DFT results

When Hf(NO3)4 adsorbed on a full inhibitor layer of acetic acid (bound by AcOH + OH* → C2H3O2* + H2O; 6.7 per nm²) on amorphous HfO2 surface with an OH density of 6.7 nm⁻² (cell footprint 1.19 nm², gas pressure set to 10 Pa) is calculated with transition-state theory on ωB97M-V//r²SCAN+rVV10 (remark: not checked against measurements; one patch of a glass that a learned potential made; with estimated vibrations), the log10 of the equilibrium fractional coverage by the intact molecule, ignoring reactions (250 °C) is -0.1.